Calculated properties

crystal & symmetry & system & method & resistivity at 300 K [μΩ cm] \\
\hline
Ba2 Ca1 Cu1 Sr1 & P4/mmm, #123 & - & DFT-r2SCAN & 48.4 \\
Ag1 Pd1 & P3m1, #156 & - & DFT-r2SCAN & 5.7 \\
TaNiSi & C2/m & - & DFT-r2SCAN & 28.4 \\
Ru1 Ta3 & Cmcm, #63 & - & DFT-PBEsol & 11.7 \\
HfNiAl5 & P4/mmm & - & DFT-PBEsol & 18.2 \\
Ca1 Pd2 Sb1 & R-3m, #166 & on the lattice of SrPd2Sb & DFT-PBEsol & 28.3 \\
CuSc2InN & P4/mmm & - & DFT-r2SCAN & 20.3 \\
Ag1 Ca1 Y1 Zn1 & P4mm, #99 & - & DFT-PBEsol & 30.9 \\